DFT results

LAK on r2SCAN geometries gives an H atom (neighbours Zn at 1.65 Å (which has 3 O), Ga at 1.80 Å (4 O); nearest O at 2.48 and 2.53 Å) at an O vacancy holding one H (charge +1; as H on metal; the missing O was bonded to 1 In and 2 Zn; nearest metals Zn at 1.8 Å, In at 2.2 Å, Zn at 2.3 Å, In at 2.8 Å and Ga at 3.1 Å) in a-InGaZnO₄ cooled at a rate of 270 × 10¹² K/s (remark: such values missed their lab check, which had only other elements; a learned potential made the glass; includes a lasting rearrangement of the glass) a quadrupolar coupling C_Q(²H) of 0.072 MHz and an EFG asymmetry parameter η of 0.15.